{"compound": "rhombohedral VI3", "space_group": "R-3", "method": "rev-vdW-DF2", "remark": "open d shells are described poorly without a U", "energy of a P3112 structure above this one [eV/atom]": 0.002, "energy of a P63/mcm structure above this one [eV/atom]": 0.000}